Computed values

According to r2SCAN-D4//ωB97X-D3(BJ), gaseous GaCl(AsH3) (name: (arsine)chlorogallium) (remark: not checked against measurements) has a vertical ionization energy of 8.94 eV, a first adiabatic ionization energy of 8.22 eV, an electron affinity at the fixed neutral geometry of 0.27 eV, an adiabatic electron affinity of 0.40 eV and a negative-ion vertical detachment energy of 0.55 eV.

At the B2GP-PLYP-D3(BJ)//ωB97X-D3(BJ) level, gaseous SnCl3(NSi2H6) (name: trichloro(disilylamido)tin) (remark: not checked against measurements) shows a vertical ionization energy of 10.10 eV, an electron affinity at the fixed neutral geometry of 0.93 eV, an adiabatic electron affinity of 2.25 eV and a negative-ion vertical detachment energy of 3.71 eV.

At the CCSD(T)//ωB97X-D3(BJ) level, gaseous SH(NEt2) (name: (diethylamido)hydridosulfur) (remark: not checked against measurements) shows a vertical ionization energy of 8.97 eV, a first adiabatic ionization energy of 7.62 eV, an AEA (anion consists of loosely bound fragments) of 0.18 eV and a VDE of the anion (dissociated into weakly bound fragments) of 2.65 eV.

At the CCSD(T)//ωB97X-D3(BJ) level, gaseous cod (name: 1,5-cyclooctadiene) shows a vertical ionization energy of 9.19 eV and a first adiabatic ionization energy of 8.75 eV.

At the CCSD(T)//ωB97X-D3(BJ) level, gaseous ZrCl(OH)3 (name: chlorotrihydroxozirconium) (remark: not checked against measurements) shows a vertical ionization energy of 11.11 eV.

At the r2SCAN-D4//ωB97X-D3(BJ) level, gaseous SiMe2(CF3) (name: dimethyl(trifluoromethyl)silicon) (remark: not checked against measurements) shows a vertical ionization energy of 8.37 eV, a first adiabatic ionization energy of 7.33 eV, an electron affinity at the fixed neutral geometry of 0.83 eV and a negative-ion vertical detachment energy of 2.11 eV.

According to PBE0-D3(BJ)//ωB97X-D3(BJ), gaseous SeMe(SH) (name: methyl(sulfanyl)selenium) (remark: not checked against measurements) has a vertical ionization energy of 8.81 eV, a first adiabatic ionization energy of 8.14 eV, an adiabatic electron affinity of 0.67 eV and a negative-ion vertical detachment energy of 1.99 eV.

At the PBE0-D3(BJ)//ωB97X-D3(BJ) level, gaseous GeHI (name: iodogermylene) shows a vertical ionization energy of 8.91 eV.

According to B2GP-PLYP-D3(BJ)//ωB97X-D3(BJ), gaseous acnac (name: the neutral radical of the 4-methylamino-3-penten-2-onato ligand) (remark: not checked against measurements) has a vertical ionization energy of 8.51 eV, an adiabatic ionisation energy to the rearranged cation of 5.95 eV and an electron affinity at the fixed neutral geometry of 1.95 eV.

According to PBE0-D3(BJ)//ωB97X-D3(BJ), gaseous SiH3(NEtMe) (name: (ethylmethylamino)silane) (remark: not checked against measurements) has a vertical ionization energy of 8.22 eV and a first adiabatic ionization energy of 7.81 eV.

At the r2SCAN-D4//ωB97X-D3(BJ) level, gaseous [AlF3]2 (name: aluminium trifluoride dimer) (remark: this method's mean absolute error is over its lab check's limit) shows a vertical ionization energy of 13.27 eV.

At the PBE0-D3(BJ)//ωB97X-D3(BJ) level, gaseous NiCl(OH) (name: chloro(hydroxo)nickel) (remark: not checked against measurements) shows a vertical ionization energy of 10.63 eV, a first adiabatic ionization energy of 10.60 eV, an electron affinity at the fixed neutral geometry of 1.94 eV, an adiabatic electron affinity of 2.14 eV and a negative-ion vertical detachment energy of 2.35 eV.